Simulation summary

Task: estimate the DFT-HSE06 result for an O vacancy with added 2 F near the interface of amorphous SiO2 on amorphous InGaZnO4 (model 2) (a-SiO2 side of interface 2, d = 0.5 Å) (remark: one site in one model; shallow levels aren't counted).
Answer: stable charge across the gap of amorphous InGaZnO4 0.00 e

Q: What does HISS give for extra H atom at an interstitial site near the amorphous Al2O3/amorphous InGaZnO4 interface (on the a-InGaZnO4 side, 0.4 Å from interface 2, bonds: 1 O at charge +1, 1 In at charge -1) (remark: one site in one model; shallow levels aren't counted)?
A: The stable charge across the gap of amorphous InGaZnO4 is 1 e.

Q: What does TASK give for Al substituting for Ga near the a-HfO2/a-InGaZnO4 interface (a-InGaZnO4 side of interface 1, d = 6.4 Å) (remark: one site in one model; shallow levels aren't counted)?
A: The stable charge across the gap of amorphous InGaZnO4 is 0.00 e.